At the r²SCAN molecular dynamics level, the recoil ejection of Si from the surface of (2×1)-reconstructed silicon (100) surface with one chlorine atom bonded to each dimer atom (kick along the outward normal to the Si atom, which has 4 Si-Si bonds to the surface and lies 3.15 Å below the highest atom, 1.18 nm² cell at 0 K, one trajectory after a recoil of 13.44 eV) shows a force pulling the Si atom back toward the surface at 5.71 fs of 5.17 eV/Å, a force pulling the Si atom back toward the surface at 12.03 fs of 4.75 eV/Å, a force pulling the Si atom back toward the surface at 17.96 fs of 3.25 eV/Å, a force pulling the Si atom back toward the surface at 25.81 fs of 3.85 eV/Å, a force pulling the Si atom back toward the surface at 34.89 fs of 3.24 eV/Å and a force pulling the Si atom back toward the surface at 45.49 fs of 2.10 eV/Å.
According to r²SCAN molecular dynamics, the recoil ejection of Si from the surface of α-cristobalite SiO2(101) with 4.9 single silanols per nm², then modified (OH replaced by Cl: 1.2 per nm²) (kick along the outward normal to the Si atom, which has 4 Si-O bonds to the surface and lies 2.77 Å below the highest atom, 1.63 nm² cell at 0 K, one trajectory after a recoil of 30.48 eV) has a force pulling the Si atom back toward the surface at 35.39 fs of 3.68 eV/Å, a force pulling the Si atom back toward the surface at 42.57 fs of 2.61 eV/Å, a force pulling the Si atom back toward the surface at 53.07 fs of 1.67 eV/Å, a force pulling the Si atom back toward the surface at 63.57 fs of 0.93 eV/Å and a force pulling the Si atom back toward the surface at 75.57 fs of 0.41 eV/Å.